First-principles data

[Eliashberg theory (on r²SCAN's linear response, with PBEsol's spin-orbit correction)] Y2RuOs3 (P63/mmc, no. 194): coherence length without defects in r2SCAN, with any correction for spin-orbit coupling = 17 nm, product of λ and the phonons' mean square energy = 217.8 meV², logarithmic mean energy of the phonons that couple in r2SCAN, with any correction for spin-orbit coupling = 12.8 meV
[Eliashberg theory (on r²SCAN's linear response, with PBEsol's spin-orbit correction)] NaPb3 (Pm-3m): coherence length without defects in r2SCAN, with any correction for spin-orbit coupling = 56 nm, product of λ and the phonons' mean square energy = 50.3 meV², logarithmic mean energy of the phonons that couple in r2SCAN, with any correction for spin-orbit coupling = 5.2 meV
[Eliashberg theory (on r²SCAN's linear response, with PBEsol's spin-orbit correction)] Th4CN3 (I4/mmm): coherence length without defects in r2SCAN, with any correction for spin-orbit coupling = 52 nm, product of λ and the phonons' mean square energy in r2SCAN, with any correction for spin-orbit coupling = 727 meV², logarithmic mean energy of the phonons that couple in r2SCAN, with any correction for spin-orbit coupling = 24.3 meV
[Eliashberg theory (on r²SCAN's linear response, with PBEsol's spin-orbit correction)] HfNbC2 (R-3m): coherence length without defects in r2SCAN, with any correction for spin-orbit coupling = 101 nm, product of λ and the phonons' mean square energy in r2SCAN, with any correction for spin-orbit coupling = 1277 meV², logarithmic mean energy of the phonons that couple in r2SCAN, with any correction for spin-orbit coupling = 30.8 meV
[Eliashberg theory (on r²SCAN's linear response, with PBEsol's spin-orbit correction)] LiBa2Sn6 (P-3m1, no. 164): coherence length without defects in r2SCAN, with any correction for spin-orbit coupling = 120 nm, product of λ and the phonons' mean square energy in r2SCAN, with any correction for spin-orbit coupling = 76 meV², logarithmic mean energy of the phonons that couple in r2SCAN, with any correction for spin-orbit coupling = 7.2 meV
[Eliashberg theory (on r²SCAN's linear response, with PBEsol's spin-orbit correction)] Ta2SnC (P63/mmc, no. 194), spin-orbit: if heavy: coherence length without defects in r2SCAN, with any correction for spin-orbit coupling = 651 nm, product of λ and the phonons' mean square energy in r2SCAN, with any correction for spin-orbit coupling = 451 meV²
[Eliashberg theory (on r²SCAN's linear response, with PBEsol's spin-orbit correction)] Ta5Nb3 (P4/mmm, no. 123): coherence length without defects in r2SCAN, with any correction for spin-orbit coupling = 29 nm, product of λ and the phonons' mean square energy in r2SCAN, with any correction for spin-orbit coupling = 258 meV², logarithmic mean energy of the phonons that couple = 12.7 meV
[Eliashberg theory (on r²SCAN's linear response, with PBEsol's spin-orbit correction)] Nb5W3 (Im-3m, no. 229), spin-orbit: if heavy: coherence length without defects in r2SCAN, with any correction for spin-orbit coupling = 195 nm, spread of the superconducting gap over the Fermi surface in r2SCAN, with any correction for spin-orbit coupling = 52 %, product of λ and the phonons' mean square energy in r2SCAN, with any correction for spin-orbit coupling = 229 meV²
[Eliashberg theory (on r²SCAN's linear response, with PBEsol's spin-orbit correction)] YTa2Ru3 (P-3m1), spin-orbit: if heavy: coherence length without defects in r2SCAN, with any correction for spin-orbit coupling = 86 nm, spread of the superconducting gap over the Fermi surface in r2SCAN, with any correction for spin-orbit coupling = 100 %, product of λ and the phonons' mean square energy in r2SCAN, with any correction for spin-orbit coupling = 146 meV²
[Eliashberg theory (on r²SCAN's linear response, with PBEsol's spin-orbit correction)] HgPb4 (R-3m, no. 166): coherence length without defects in r2SCAN, with any correction for spin-orbit coupling = 23 nm, product of λ and the phonons' mean square energy in r2SCAN, with any correction for spin-orbit coupling = 52 meV², logarithmic mean energy of the phonons that couple = 2.7 meV